First-principles data

formula & space group & system & method & remark & result \\
\hline
Al$_{3}$CoCu$_{6}$ & P3m1 & - & DFT-r2SCAN & - & lattice constant a 2.660 Å; lattice constant c 20.36 Å \\
c-N$_{4}$Zr$_{3}$ & - & Gd on the Zr site (Gd$_{Zr}$), substituted fraction x = 1/12 & DFT-PBEsol & - & lattice constant a 6.746 Å; mean distance from the doped site to its 8 nearest neighbours 2.411 Å; change in volume per atom 1.926 % \\
CoGaMnRu & F$\bar{4}$3m & - & DFT-r2SCAN & - & lattice constant a 5.841 Å; density 9.490 g/cm³; mean distance to the nearest neighbour 2.529 Å; shortest distance between two atoms 2.529 Å \\
Ga3Al5P5As3 & Cm & Si substituting for Ga (site 3 of 3), 1 in 6 & DFT-r2SCAN & - & lattice constant a 25.57 Å; lattice constant b 3.916 Å; lattice constant c 6.803 Å; mean distance from the doped site to its 4 nearest neighbours 2.364 Å; change in volume per atom -0.541 % \\
Ba$_{3}$Cl$_{2}$In$_{2}$O$_{5}$ & I4/mmm & S on the Cl site (S$_{Cl}$), substituted fraction x = 1/4 & DFT-r2SCAN & - & lattice constant a 4.263 Å; lattice constant c 24.93 Å; mean distance from the doped site to its 14 nearest neighbours 3.428 Å; change in volume per atom -0.370 % \\
Br$_{2}$CdCl$_{2}$Rb$_{2}$ & I4/mmm & Se on the Br site (Se$_{Br}$), substituted fraction x = 1/10 & DFT-r2SCAN & - & lattice constant a 5.269 Å; lattice constant c 16.92 Å; mean distance from the doped site to its nearest neighbour 2.654 Å; change in volume per atom 0.477 % \\
Al$_{4}$As$_{3}$GaSb$_{2}$ & I$\bar{4}$m2 & - & DFT-r2SCAN & - & lattice constant a 4.153 Å; lattice constant c 29.43 Å \\
AsGa$_{2}$InSb$_{2}$ & Imm2 & Si on the As site (Si$_{As}$), Si doping level: 11.1% & DFT-r2SCAN & - & lattice constant a 4.323 Å; lattice constant b 12.92 Å; lattice constant c 6.139 Å; mean distance from the doped site to its 4 nearest neighbours 2.479 Å; change in volume per atom -0.219 % \\
chalcopyrite CuGaSe$_{2}$ & - & O on the Se site (O$_{Se}$), substituted fraction x = 1/20 & DFT-r2SCAN & - & lattice constant a 5.585 Å; lattice constant c 10.98 Å; mean distance from the doped site to its 4 nearest neighbours 2.296 Å; change in volume per atom -1.822 % \\
Ba$_{2}$InSbSe$_{5}$ & P2$_{1}$ & Br on the Se site (Br$_{Se}$) (next to 1 In and 2 Sb), substituted fraction x = 1/20 & DFT-r2SCAN & doubtful: the cells may differ in a second way, such as a distortion that only some of them made, so their differences needn't come from the stated change & lattice constant a 4.449 Å; lattice constant b 13.23 Å; lattice constant c 9.781 Å; mean distance from the doped site to its 3 nearest neighbours 3.377 Å; change in volume per atom 1.702 % \\
Ag$_{2}$CdS$_{2}$Se$_{2}$Sn & Fmm2 & - & DFT-r2SCAN & - & lattice constant a 8.201 Å; lattice constant b 8.413 Å; lattice constant c 12.16 Å \\
Hf2MoPt & P4/mmm & W substituting for Hf, 1 in 16 & DFT-r2SCAN & - & lattice constant a 3.330 Å; lattice constant c 6.451 Å; mean distance from the doped site to its 14 nearest neighbours 3.015 Å; change in volume per atom -0.759 % \\